Mn2FeCo in P4/mmm, +2% uniaxial strain along [001], other dimensions held; SCAN; Fermi-level density of states 0.460 states/eV per atom; average electron speed at the Fermi level 3.599 10⁵ m/s; spin polarization near the Fermi level 68.29 %; largest on-site spin moment 3.036 Bohr magnetons
NiSi2 in Fm-3m, +1.5% biaxial strain parallel to (111); PBE; Fermi-level density of states 0.310 states/eV per atom; average electron speed at the Fermi level 6.761 10⁵ m/s; energy difference ΔE with respect to the unstrained lattice 4.288 meV per atom; avg. in-plane stress (+ = tension) 3.529 GPa
Cs2ZrF4I2 in P4/mmm, on the lattice of Cs2ZrF4Br2; r2SCAN; Fermi-level density of states 0.395 states/eV per atom
Ga2S3 in R-3c, fixed In2S3 cell; PBE; Fermi-level density of states 0.020 states/eV per atom
gamma′-Fe3NiN, -1.5% [110] uniaxial strain; LDA; Fermi-level density of states 1.381 states/eV per atom; spin polarization near the Fermi level -43.95 %; largest on-site spin moment 1.791 Bohr magnetons
TaGeSi in I4mm, +1% uniaxial strain along [110]; PBE; Fermi-level density of states 0.286 states/eV per atom; average electron speed at the Fermi level 7.710 10⁵ m/s; energy difference ΔE with respect to the unstrained lattice 1.624 meV per atom; stress along the uniaxial loading direction (positive for tension) 3.419 GPa
Pb2BiVO6 in P4/mmm; PBE (remark: not the ground state); Fermi-level density of states 0.117 states/eV per atom; spin polarization near the Fermi level 54.95 %; largest on-site spin moment 0.946 Bohr magnetons
rock-salt CdTe; PBEsol; Fermi-level density of states 0.501 states/eV per atom; average electron speed at the Fermi level 5.479 10⁵ m/s; VRH shear modulus G 21.94 GPa; aggregate Young's modulus Y (VRH) 58.24 GPa; elastic constant C11 101.9 GPa; elastic constant C12 33.29 GPa [expt.: CdTe (F-43m): shear modulus 14 GPa (polycrystal, 298 K), Young's modulus 36.5 GPa (polycrystal, 298 K, hot-pressed Irtran)]
PNbSe4 in Cmmm; r2SCAN; Fermi-level density of states 0.393 states/eV per atom
Hf3Co3Ge2Si in P-6, fixed Ti3Co3Ge2Si cell; revPBE; Fermi-level density of states 0.674 states/eV per atom
TaCuAl2 in I-4m2; PBEsol; Fermi-level density of states 0.729 states/eV per atom; average electron speed at the Fermi level 3.569 10⁵ m/s
LiAg3 in P63/mmc; PBE+D3(BJ)-ATM; Fermi-level density of states 0.318 states/eV per atom
CSi3 in P-4m2; PBEsol; Fermi-level density of states 0.123 states/eV per atom
simple cubic Ge; PBE; Fermi-level density of states 0.483 states/eV per atom; VRH shear modulus G 22.14 GPa; aggregate Young's modulus Y (VRH) 59.68 GPa; elastic constant C11 146.4 GPa; elastic constant C12 24.78 GPa; elastic constant C44 9.46 GPa [expt.: Ge (Fd-3m): Young's modulus 138 GPa; Ge (cubic, Fd-3m): shear modulus 53.82 GPa (298 K)]
CrMoCN in P3m1, +2% equibiaxial strain in (0001), other strain components zero; PBEsol; Fermi-level density of states 0.747 states/eV per atom; average electron speed at the Fermi level 2.154 10⁵ m/s; spin polarization near the Fermi level 46.69 %; largest on-site spin moment 0.840 Bohr magnetons; energy difference ΔE with respect to the unstrained lattice 11.65 meV per atom; avg. in-plane stress (+ = tension) 8.169 GPa
HfN in P-6m2; PBE; Fermi-level density of states 0.906 states/eV per atom; average electron speed at the Fermi level 3.125 10⁵ m/s